Calculated properties

We ran HSE06 on r²SCAN+rVV10 geometries on a free-standing (112) film of 8 cation layers cut from tetragonal (P42/nmc) Hf0.5Zr0.5O2 (indexed on a 3.6 × 3.6 × 5.2 Å cell, Hf and Zr in alternate planes, with 1 × (O replaced by 2 F) on each face per 37 Å² cell) (remark: not checked against measurements; the film left that phase as it relaxed, and what it became depends on the search; rough, as the bare film leaves this phase) and found that its energy change from the bare film (per O replaced by 2 F, taking up HF and giving off H2O, negative if favorable) is -3.070 eV.

We ran LDA on r²SCAN+rVV10 geometries on a free-standing (001) film of 6 cation layers cut from polar orthorhombic (Pca21) ZrO2 (polar axis c, with 1 × (O replaced by 2 F) on each face per 27 Å² cell, faces named by its polarization as cut) (remark: not checked against measurements; the film left that phase as it relaxed, and what it became depends on the search; rough, as the bare film leaves this phase) and found that its energy change from the bare film (per O replaced by 2 F, taking up HF and giving off H2O, negative if favorable) is -3.380 eV.